Calculations on vanadium on Mo's site beside O on Se's site in free-standing monolayer 2H-MoSe2 with r2SCAN+rVV10 (remark: a lower bound, as the guest's own compounds aren't counted; not checked against measurements) yield a formation energy of the neutral defect in the Mo-rich limit, with V and O chemical potentials taken from bcc V and gaseous O₂ of -2.64 eV and a formation energy of the neutral defect in the Se-rich limit, with V and O chemical potentials taken from bcc V and gaseous O₂ of -3.66 eV.
Calculations on Ta substitutional at the S site of freestanding single-layer 2H-MoS₂ with rev-vdW-DF2 (remark: a lower bound, as the guest's own compounds aren't counted; not checked against measurements) yield a neutral defect formation energy (Mo-rich, Ta from bcc Ta) of 3.53 eV and a neutral defect formation energy (S-rich, Ta from bcc Ta) of 4.87 eV.